Simulation summary

According to DD-RSH-CAM, KGdPo2 in P63/mmc has a net moment of 1.8 μB per atom.

At the HSE06 level, MgMn₂Hg₂Te₅ in Imm2 (remark: not the ground state) shows a net moment of 1.0 μB per atom.

According to r2SCAN, rhombohedral BiFeO3 in R3c (-1.5% uniaxial strain along [0001], other dimensions held) has a net moment of 0.0 μB per atom. When BiFeO3 (perovskite) is measured, the saturation moment per atom is 0.01 μB (in a saturating field, 5 K, weak ferromagnetism of canted antiferromagnet, epitaxial film, SQUID magnetometry).

At the PBEsol level, CdNiC₂O₆ in R3̄ ((0001)-plane biaxial strain: -2%) shows a net moment of 0.2 μB per atom.

At the r2SCAN+rVV10 level, NiCN₂ (nickel carbodiimide) in R3̄m ((0001)-plane biaxial strain: -3%) shows a net moment of 0.0 μB per atom.

According to LDA+U, Ba₂CuNiO₄ in C2/m ((001)-plane biaxial strain: -3%, cell clamped out of plane) has a net moment of 0.1 μB per atom.

According to mTASK, FeO₂ (iron dioxide) in P4₂nm (+1.6% uniaxial deformation along [100], cell otherwise fixed) has a net moment of 0.0 μB per atom.

At the PBEsol+SOC level, WCrSi₂C₄ in P3m1 shows a net moment of 0.2 μB per atom.

At the r2SCAN+SOC level, TaVTi4Ga2 in I4/mmm shows a net moment of 0.3 μB per atom.

According to HSE06, Fr₂MnI₂Cl₄ in I4/mmm ((001)-plane biaxial strain: -1%) has a net moment of 0.3 μB per atom.

At the TM level, 1T-vanadium ditelluride in P3̄m1 (+2.25% [11̄00]/[112̄0] shear strain) shows a net moment of 0.4 μB per atom.

According to PBEsol, NaLaVO4 in P4/nmm (-1.5% uniaxial strain along [001]) (remark: not the ground state) has a net moment of 0.1 μB per atom.

At the r2SCAN+SOC level, MnCuN in P4/nmm (under an applied pressure of 12 GPa) shows a net moment of 1.1 μB per atom.

At the PBEsol+U level, NaFeI₄ in I4̄ shows a net moment of 0.0 μB per atom.

At the vdW-DF-cx level, Mg₂Sc₂Co in I4/mmm shows a net moment of 0.1 μB per atom.

At the AM05 level, Mn₂GaSi in P4/mmm (with the lattice vectors of Mn₂AlSi) shows a net moment of 0.6 μB per atom.